According to DFT (r2SCAN), an O atom (bonded to 2 In and 1 Ga; 3.04 Å from the defect) at an O vacancy (charge 0; the missing O was bonded to 3 In and 1 Zn; nearest metals Zn at 1.7 Å, In at 1.8 Å, In at 2.6 Å, In at 3.1 Å and In at 3.3 Å) in non-crystalline InGaZnO₄ formed by cooling at 3 kelvin per picosecond (remark: not checked against measurements; a learned potential made the glass; with the core hole its sign may differ) has an O 1s XPS binding energy shift (initial-state approximation) referenced to the mean of all O sites in the defect-free film of -0.10 eV and an initial-state O 1s core-level binding energy shift relative to the same atom in the defect-free structure of 0.06 eV.